First-principles data

We ran r2SCAN meta-GGA on sulfur substituting for oxygen in BaCuO₆I [P312] (16.7% S) and found that its total magnetization of the cell is 2 Bohr magnetons and its maximum local spin moment is 0.905 Bohr magnetons.